First-principles data

[PET-OMAD-S (machine-learned potential)] BaCu2P2 (barium copper phosphide) [I4/mmm]: atomic volume = 18.5 A^3/atom
[HISS] Sc-Zn compound ScZn5 [F-43m]: atomic volume = 16.1 A^3/atom
[r²SCAN] Br3CaIK2 [Cm]: atomic volume = 35.2 A^3/atom
[r²SCAN] Hg5Zn2S7 (mercury zinc sulfide) [I-4m2]: atomic volume = 24.0 A^3/atom